First-principles data

Sr3ZnNb2O9 [P-3m1] by r²SCAN shifted to the HSE06 gap -> refractive index at long wavelengths 2.07, electronic permittivity 4.28, refractive index at 589 nm 2.12, birefringence at long wavelengths 0.020, birefringence at 589 nm 0.022, Abbe number 30
tetragonal Sr3Cu2Fe2O5Se2 [I4/mmm] by r²SCAN shifted to the HSE06 gap -> refractive index at long wavelengths 2.40, electronic permittivity 5.78, refractive index at 589 nm 2.60, birefringence at long wavelengths 0.016, birefringence at 589 nm 0.045, onset of direct absorption at 1 per μm 2.18 eV
trigonal ordered PbI0.75Br1.25 [P3m1] by r²SCAN shifted to the HSE06 gap + SOC -> refractive index at long wavelengths 2.38, electronic permittivity 5.67, refractive index at 589 nm 2.60, birefringence at long wavelengths 0.102, birefringence at 589 nm 0.161, onset of direct absorption at 1 per μm 2.54 eV
Na2TlMnO4 [P2/m] by r²SCAN+U shifted to the HSE06 gap -> refractive index at long wavelengths 2.07, electronic permittivity 4.27, refractive index at 589 nm 2.16, birefringence at long wavelengths 0.286, birefringence at 589 nm 0.318, onset of direct absorption at 1 per μm 3.05 eV
K3WBr2Cl6 [C2/m] by r²SCAN+U+rVV10 shifted to the HSE06 gap -> refractive index at long wavelengths 1.90, electronic permittivity 3.60, refractive index at 589 nm 1.85, birefringence at long wavelengths 0.060, birefringence at 589 nm 0.125, onset of direct absorption at 1 per μm 1.46 eV
LaPuH2I4 [P-6m2] by r²SCAN+rVV10 shifted to the HSE06 gap -> refractive index at long wavelengths 2.14, electronic permittivity 4.59, refractive index at 589 nm 2.22, birefringence at long wavelengths 0.042, birefringence at 589 nm 0.087, Abbe number 12
NaLi2SbCl8 [P-1] by r²SCAN+rVV10 shifted to the HSE06 gap -> refractive index at long wavelengths 1.78, electronic permittivity 3.19, refractive index at 589 nm 1.90, birefringence at long wavelengths 0.120, birefringence at 589 nm 0.269, onset of direct absorption at 1 per μm 2.49 eV
monoclinic Cs2Rb2P2O7 [C2/m] by r²SCAN shifted to the HSE06 gap -> refractive index at long wavelengths 1.60, electronic permittivity 2.56, refractive index at 589 nm 1.61, birefringence at long wavelengths 0.011, birefringence at 589 nm 0.011, Abbe number 71
monoclinic TiGe2O6 [C2/c] by r²SCAN shifted to the HSE06 gap -> refractive index at long wavelengths 1.86, electronic permittivity 3.47, refractive index at 589 nm 1.90, birefringence at long wavelengths 0.106, birefringence at 589 nm 0.119, Abbe number 32
trigonal Fr2SeO3 [P-3m1] by r²SCAN+rVV10 shifted to the HSE06 gap -> refractive index at long wavelengths 1.74, electronic permittivity 3.03, refractive index at 589 nm 1.77, birefringence at long wavelengths 0.064, birefringence at 589 nm 0.068, Abbe number 41
triclinic BaCrSn2F8 [P-1] by r²SCAN+U+rVV10 shifted to the HSE06 gap -> refractive index at long wavelengths 1.80, electronic permittivity 3.23, refractive index at 589 nm 1.84, birefringence at long wavelengths 0.069, birefringence at 589 nm 0.092, Abbe number 23
K2SrPa2O7 [I4/mmm] by r²SCAN shifted to the HSE06 gap -> refractive index at long wavelengths 1.83, electronic permittivity 3.35, refractive index at 589 nm 1.86, birefringence at long wavelengths 0.056, birefringence at 589 nm 0.058, Abbe number 40
orthorhombic CsAgHgS2 [Cmme] by r²SCAN+rVV10 shifted to the HSE06 gap -> refractive index at long wavelengths 2.34, electronic permittivity 5.46, refractive index at 589 nm 2.51, birefringence at long wavelengths 0.035, birefringence at 589 nm 0.050, onset of direct absorption at 1 per μm 2.74 eV
tetragonal Cu2ZnHfS4 [I-42m] by r²SCAN shifted to the HSE06 gap -> refractive index at long wavelengths 2.60, electronic permittivity 6.77, refractive index at 589 nm 2.82, birefringence at long wavelengths 0.063, birefringence at 589 nm 0.095, onset of direct absorption at 1 per μm 2.77 eV
monoclinic BaAg2SiTe3Se [Cm] by r²SCAN+rVV10 shifted to the HSE06 gap -> refractive index at long wavelengths 2.78, electronic permittivity 7.74, refractive index at 589 nm 3.19, birefringence at long wavelengths 0.287, birefringence at 589 nm 0.394, onset of direct absorption at 1 per μm 2.11 eV
trigonal SrGaSiH [P3m1] by r²SCAN shifted to the HSE06 gap -> refractive index at long wavelengths 3.44, electronic permittivity 11.8, refractive index at 589 nm 4.61, birefringence at long wavelengths 0.395, birefringence at 589 nm 0.946, onset of direct absorption at 1 per μm 1.73 eV
orthorhombic RbCeMgTe3 [Cmcm] by r²SCAN+rVV10 shifted to the HSE06 gap -> refractive index at long wavelengths 2.22, electronic permittivity 4.92, refractive index at 589 nm 2.33, birefringence at long wavelengths 0.104, birefringence at 589 nm 0.132, onset of direct absorption at 1 per μm 3.31 eV
brannerite-type manganese metavanadate [C2/m] by r²SCAN+U shifted to the HSE06 gap -> refractive index at long wavelengths 2.45, electronic permittivity 6.02, refractive index at 589 nm 2.69, birefringence at long wavelengths 0.287, birefringence at 589 nm 0.398, onset of direct absorption at 1 per μm 2.36 eV
trigonal Rb3TlPu2O9 [P-3m1] by r²SCAN shifted to the HSE06 gap -> refractive index at long wavelengths 2.55, electronic permittivity 6.52, refractive index at 589 nm 3.57, birefringence at long wavelengths 0.027, birefringence at 589 nm 0.474, onset of direct absorption at 1 per μm 1.83 eV
monoclinic Al2VS4 [C2/m] by r²SCAN shifted to the HSE06 gap -> refractive index at long wavelengths 2.49, electronic permittivity 6.21, refractive index at 589 nm 2.61, birefringence at long wavelengths 0.063, birefringence at 589 nm 0.083, Abbe number 17
monoclinic RbTlHgBr4 [P21/m] by r²SCAN+rVV10 shifted to the HSE06 gap -> refractive index at long wavelengths 1.98, electronic permittivity 3.94, refractive index at 589 nm 2.07, birefringence at long wavelengths 0.121, birefringence at 589 nm 0.146, Abbe number 14
triclinic MgV3(SO4)6 [P1] by r²SCAN+U shifted to the HSE06 gap -> refractive index at long wavelengths 1.81, electronic permittivity 3.29, refractive index at 589 nm 1.96, birefringence at long wavelengths 0.058, birefringence at 589 nm 0.665, onset of direct absorption at 1 per μm 1.91 eV
tetragonal Tl2ZrF6 [P42/mnm] by r²SCAN shifted to the HSE06 gap -> refractive index at long wavelengths 1.62, electronic permittivity 2.64, refractive index at 589 nm 1.65, birefringence at long wavelengths 0.026, birefringence at 589 nm 0.028, Abbe number 35
trigonal Tl3CdMn2Cl9 [P-3m1] by r²SCAN+U+rVV10 shifted to the HSE06 gap -> refractive index at long wavelengths 1.96, electronic permittivity 3.84, refractive index at 589 nm 2.01, birefringence at long wavelengths 0.000, birefringence at 589 nm 0.000, Abbe number 28
orthorhombic Sr(VO)2(AsO4)2 [P212121] by r²SCAN+U shifted to the HSE06 gap -> refractive index at long wavelengths 1.94, electronic permittivity 3.76, refractive index at 589 nm 2.00, birefringence at long wavelengths 0.104, birefringence at 589 nm 0.134, Abbe number 18
CsHg2Br5 [P21/m] by r²SCAN+rVV10 shifted to the HSE06 gap -> refractive index at long wavelengths 2.00, electronic permittivity 4.02, refractive index at 589 nm 2.09, birefringence at long wavelengths 0.287, birefringence at 589 nm 0.337, Abbe number 14
monoclinic KMo2O6F [C2/c] by r²SCAN shifted to the HSE06 gap -> refractive index at long wavelengths 2.09, electronic permittivity 4.39, refractive index at 589 nm 2.17, birefringence at long wavelengths 0.258, birefringence at 589 nm 0.299, Abbe number 20
orthorhombic Na2MnCl4 [Pbam] by r²SCAN+U shifted to the HSE06 gap -> refractive index at long wavelengths 1.68, electronic permittivity 2.83, refractive index at 589 nm 1.71, birefringence at long wavelengths 0.009, birefringence at 589 nm 0.010, Abbe number 44
monoclinic Li3CuV4O12 [C2] by r²SCAN shifted to the HSE06 gap -> refractive index at long wavelengths 2.23, electronic permittivity 4.99, refractive index at 589 nm 3.15, birefringence at long wavelengths 0.385, birefringence at 589 nm 1.310, onset of direct absorption at 1 per μm 1.97 eV
triclinic TlC4O2F2 [P-1] by r²SCAN shifted to the HSE06 gap -> refractive index at long wavelengths 1.86, electronic permittivity 3.46, refractive index at 589 nm 1.92, birefringence at long wavelengths 0.265, birefringence at 589 nm 0.303, Abbe number 21
monoclinic CaYF5 [C2/c] by r²SCAN shifted to the HSE06 gap -> refractive index at long wavelengths 1.52, electronic permittivity 2.32, refractive index at 589 nm 1.53, birefringence at long wavelengths 0.028, birefringence at 589 nm 0.029, Abbe number 100
In2GaPuBr6 [R3] by r²SCAN+rVV10 shifted to the HSE06 gap -> refractive index at long wavelengths 2.02, electronic permittivity 4.09, refractive index at 589 nm 2.09, birefringence at long wavelengths 0.059, birefringence at 589 nm 0.067, onset of direct absorption at 1 per μm 2.86 eV